With PET-MAD-S 1.6+D3(BJ) (machine-learned potential), we obtain for ordered BiTe0.5Se0.5 (#156) (-1.5% strain applied along the [1-100] axis) a strain energy of 0.930 meV/atom and a tension-positive uniaxial stress of -0.608 GPa.

Calculations on AlB4N5 (#160) with SevenNet-0 (machine-learned potential) yield an atomic volume of 7 A^3/atom.